| Crystal | System | Method | Remark | Defect-induced increase in the s-electron population of the atom's sphere |
|---|---|---|---|---|
| amorphous InGaZnO4 | Zn atom (with a share of the trapped electrons; neighbours O at 1.98, 2.01 and 2.10 Å; nearest metal Ga at 2.50 Å; 1.64 Å from the defect) at an O vacancy with one H 2.2 Å away (charge -1; as H on metal; the missing O was bonded to 1 Ga and 2 Zn; the metals nearest to the vacant site are Zn at 1.6 Å, Ga at 1.7 Å, Zn at 1.7 Å, Zn at 2.7 Å and Zn at 3.3 Å) | DFT (r2SCAN) | a learned potential made the glass; it may ionize in a larger cell; metals trap two of the electrons, and in HSE06 such forms are almost never as stable as charge +1 | 0.07 |